Simulation summary

## Mo5 Ta3 (P4/mmm, no. 123)
DFT-r2SCAN results
D(E) averaged from about 0.2 eV below to about 0.2 eV above EF: 0.475 states/eV per atom

## Au1 Cu1 Sn1 (I4/mmm, no. 139), +3.6% uniaxial strain parallel to [100]
PBEsol+D3(BJ) results
D(E) averaged from about 0.2 eV below to about 0.2 eV above EF: 0.311 states/eV per atom